Calculated properties

Crystal	Space group	System	Method	Result	experiment
Y2NaS3	Immm	-	r2SCAN	volume 22 Å^3/atom	-
Cu5La6Sb9	I-4	NM calculation	r2SCAN	computed energy gap 0.0 eV	-
MgLi2B4C4	C2/c	-	r²SCAN+rVV10	volume 8 Å^3/atom	-
V2NiO6(001) surface	C2/m	-	HSE06, as a correction to r²SCAN+U+rVV10	ionization energy (HSE06) 7.73 eV; HSE06 electron affinity of the most stable surface 4.19 eV	-
Ag2Rh2O7	Fd-3m	-	SCAN	magnetic moment per atom 0.3 Bohr magnetons per atom	-
K3SbO4	P-1	-	HSE06	computed energy gap 4.1 eV	-
KSbO3-type BiKO3	-	-	HSE06	computed minimum vertical gap between the valence and conduction bands 2.23 eV; computed energy gap including spin-orbit interaction 2.18 eV; crystal density 5.88 g/cm³; energy relative to competing phases 14 meV/atom	BiKO3 (phase not stated): band gap = 2.04 eV
PtZnGa	Pnma	-	r²SCAN+rVV10	shear modulus G 53 GPa; elastic modulus 141 GPa	-
KIr3O6	P63/m	-	r2SCAN	crystal density 7.34 g/cm³; energy relative to competing phases 109 meV/atom; cohesive energy per atom 4.86 eV per atom; DOS(EF) 0.70 per eV per atom	-
Ga2SbAs	I-42d	-	HSE06+D3	computed energy gap 1.3 eV	GaAs0.5Sb0.5 (alloy, F-43m): band gap = 0.81 eV
Cr4UC4	I4/m	-	r2SCAN	volume 11 Å^3/atom	-
HfNb4Si2Sb	C2/m	-	r2SCAN	B0 179 GPa	-
Pt6NiCoMn8	Cmmm	-	r2SCAN	shear modulus G 93 GPa; elastic modulus 235 GPa	-
PtIn	P63/mmc	(10-10) surface, slab: large	RPBE	H adsorption energy (RPBE) -0.24 eV; S adsorption energy (RPBE) 0.13 eV; DFT-RPBE ΔΔE_ads(H − S) -0.37 eV	-
Co24CsGe26	P-62m	-	r2SCAN	shear modulus G 58 GPa; elastic modulus 143 GPa	-
H6SiC2P2O6	R-3	-	r²SCAN+rVV10	sliding barrier ΔE_slide 1.00 meV Å⁻²; interlayer sliding barrier (at the harder gap if there are two) 1.00 meV Å⁻²	-